Computed values

r2SCAN predicts that CuAu₂Sb (space group P4/mmm) has a D_calc of 13.11 g/cm^3, an average nearest-neighbor distance ⟨d_NN⟩ of 2.791 angstrom, a lattice parameter a of 3.190 angstrom, a unit-cell parameter c of 7.211 angstrom and a Sb-site bond length averaged over the 14 nearest neighbours of 3.209 angstrom.
PBEsol gives FeOsSrO₆ (space group P-31m) (remark: not the ground state) a D_calc of 6.022 g/cm^3, an average nearest-neighbor distance ⟨d_NN⟩ of 1.960 angstrom, a lattice parameter a of 5.101 angstrom, a unit-cell parameter c of 10.52 angstrom and a Sr-site bond length averaged over the 6 nearest neighbours of 2.522 angstrom.
r2SCAN+rVV10 gives GeHfS₂Te₂ (space group P-3m1) a D_calc of 6.489 g/cm^3, an average nearest-neighbor distance ⟨d_NN⟩ of 2.667 angstrom, a lattice parameter a of 3.664 angstrom, a unit-cell parameter c of 12.55 angstrom and a Hf-site bond length averaged over the 6 nearest neighbours of 2.836 angstrom.
PBEsol predicts that Zn₅CoFe₄ (space group P4/mmm) has a D_calc of 8.475 g/cm^3, an average nearest-neighbor distance ⟨d_NN⟩ of 2.534 angstrom, a lattice parameter a of 2.535 angstrom, a unit-cell parameter c of 18.57 angstrom and a Zn-site bond length averaged over the 8 nearest neighbours of 2.552 angstrom.
r2SCAN predicts that Au₂BaAs₂ (space group P2₁/m) has a D_calc of 9.757 g/cm^3, an average nearest-neighbor distance ⟨d_NN⟩ of 2.787 angstrom, a lattice parameter a of 4.792 angstrom, a b-axis length of 4.685 angstrom, a unit-cell parameter c of 10.32 angstrom and a cell angle beta (conventional cell) of 90.24 deg.
r2SCAN predicts that Ag6HgGa (space group P4/mmm) has a D_calc of 10.80 g/cm^3, an average nearest-neighbor distance ⟨d_NN⟩ of 2.881 angstrom and a Hg-site bond length averaged over the 12 nearest neighbours of 2.959 angstrom.
r2SCAN predicts that Ga₆InAs₇ (space group R3m) has a D_calc of 5.323 g/cm^3, an average nearest-neighbor distance ⟨d_NN⟩ of 2.463 angstrom, a lattice parameter a of 4.051 angstrom, a unit-cell parameter c of 69.63 angstrom and an As-site bond length averaged over the 4 nearest neighbours of 2.484 angstrom.
PBEsol gives Ni₂PtCo₂Mn₃ (space group Fmmm) (remark: doubtful) a D_calc of 10.83 g/cm^3, an average nearest-neighbor distance ⟨d_NN⟩ of 2.507 angstrom, a lattice parameter a of 7.065 angstrom, a b-axis length of 7.116 angstrom, a unit-cell parameter c of 7.262 angstrom and a Mn-site bond length averaged over the 12 nearest neighbours of 2.527 angstrom.
PBEsol predicts that Cu₂HPTe₄ (space group P1) has a D_calc of 5.913 g/cm^3, an average nearest-neighbor distance ⟨d_NN⟩ of 2.285 angstrom, a lattice parameter a of 5.639 angstrom, a b-axis length of 5.790 angstrom, a unit-cell parameter c of 6.979 angstrom and a Te-site bond distance averaged over the first neighbor shell of 2.431 angstrom.
PBEsol gives TiO₂ (space group P6₃/mmc) a D_calc of 1.827 g/cm^3, an average nearest-neighbor distance ⟨d_NN⟩ of 1.806 angstrom, a lattice parameter a of 5.903 angstrom, a unit-cell parameter c of 9.622 angstrom and a Ti-site bond length averaged over the 4 nearest neighbours of 1.806 angstrom. In experiments on TiO2 (rutile, P42/mnm), the density is 4.245 g/cm³.
r2SCAN predicts that cubic RuCaO₃ has a D_calc of 5.333 g/cm^3, an average nearest-neighbor distance ⟨d_NN⟩ of 2.107 angstrom, a lattice parameter a of 3.891 angstrom and a Ru-site bond length averaged over the 6 nearest neighbours of 1.945 angstrom.
PBEsol predicts that RuCo2NiGe2 (space group P3m1) has a D_calc of 9.873 g/cm^3, an average nearest-neighbor distance ⟨d_NN⟩ of 2.408 angstrom, a lattice parameter a of 4.049 angstrom, a unit-cell parameter c of 5.011 angstrom and a Ge-site bond length averaged over the 14 nearest neighbours of 2.669 angstrom.
r2SCAN predicts that Al₆Ga₂Ir (space group P-62m) has a D_calc of 5.541 g/cm^3, an average nearest-neighbor distance ⟨d_NN⟩ of 2.558 angstrom, a lattice parameter a of 6.895 angstrom, a unit-cell parameter c of 3.592 angstrom and an Ir-site bond length averaged over the 9 nearest neighbours of 2.545 angstrom.
r2SCAN gives Al₆Ga₂Mn (space group P-6) a D_calc of 4.208 g/cm^3 and an average nearest-neighbor distance ⟨d_NN⟩ of 2.526 angstrom.
r2SCAN+D3(BJ) predicts that C₁₈H₈N₄Se₂ (space group C2/m) has a D_calc of 2.171 g/cm^3, an average nearest-neighbor distance ⟨d_NN⟩ of 1.257 angstrom, a lattice parameter a of 11.45 angstrom, a b-axis length of 18.02 angstrom, a unit-cell parameter c of 3.293 angstrom and a cell angle beta (conventional cell) of 99.34 deg.
r2SCAN predicts that Na₃SeO₄F (space group I4/mcm) has a D_calc of 3.364 g/cm^3, an average nearest-neighbor distance ⟨d_NN⟩ of 1.986 angstrom, a lattice parameter a of 6.469 angstrom, a unit-cell parameter c of 10.90 angstrom and a Na-site bond distance averaged over the first neighbor shell of 2.529 angstrom.
r2SCAN predicts that Au₄TiTa₇ (space group I4mm) has a D_calc of 16.53 g/cm^3, an average nearest-neighbor distance ⟨d_NN⟩ of 2.820 angstrom, a lattice parameter a of 4.755 angstrom, a unit-cell parameter c of 18.68 angstrom and a Ti-site bond length averaged over the 14 nearest neighbours of 3.039 angstrom.
HSE06 gives PbNa₂SiSe₄ (space group I-42m) a D_calc of 4.544 g/cm^3, an average nearest-neighbor distance ⟨d_NN⟩ of 2.525 angstrom, a lattice parameter a of 7.630 angstrom, a unit-cell parameter c of 7.496 angstrom and a Pb-site bond length averaged over the 18 nearest neighbours of 3.825 angstrom.
r2SCAN predicts that CuS (space group F-43m) has a D_calc of 4.606 g/cm^3, an average nearest-neighbor distance ⟨d_NN⟩ of 2.237 angstrom, a lattice parameter a of 5.166 angstrom and a minimum pair distance r_min around Cu sites of 2.237 angstrom. When CuS (P63/mmc) is measured, the density is 4.6 g/cm³ (288 to 298 K). When CuS (zincblende, F-43m) is measured, a = 5.387 Å (film, electron diffraction).
PBEsol predicts that BiYTl₂S₄ (space group Cmmm) (P2/m ordering, 62% unlike pairs) has a D_calc of 7.103 g/cm^3 and an average nearest-neighbor distance ⟨d_NN⟩ of 2.787 angstrom.
r2SCAN predicts that AuSrBa₂ (space group Pmmn) has a D_calc of 4.829 g/cm^3, an average nearest-neighbor distance ⟨d_NN⟩ of 3.234 angstrom, a lattice parameter a of 4.278 angstrom, a b-axis length of 11.79 angstrom, a unit-cell parameter c of 7.622 angstrom and a Sr-site bond length averaged over the 2 nearest neighbours of 3.120 angstrom.
HSE06 gives 2H-AgInO₂ (space group P6₃/mmc) a D_calc of 7.124 g/cm^3, an average nearest-neighbor distance ⟨d_NN⟩ of 2.108 angstrom, a lattice parameter a of 3.299 angstrom, a unit-cell parameter c of 12.60 angstrom and an In-site bond length averaged over the 6 nearest neighbours of 2.183 angstrom.
r2SCAN predicts that Ta₂PbKO₆ (space group Fm-3m) has a D_calc of 8.963 g/cm^3, an average nearest-neighbor distance ⟨d_NN⟩ of 2.179 angstrom, a lattice parameter a of 8.051 angstrom and a Pb-site bond length averaged over the 12 nearest neighbours of 2.846 angstrom.
r2SCAN predicts that YBa₄SbS₈ (space group Cmmm) has a D_calc of 4.184 g/cm^3, an average nearest-neighbor distance ⟨d_NN⟩ of 2.681 angstrom, a lattice parameter a of 7.120 angstrom, a b-axis length of 15.88 angstrom, a unit-cell parameter c of 7.134 angstrom and a S-site bond distance averaged over the first neighbor shell of 2.614 angstrom.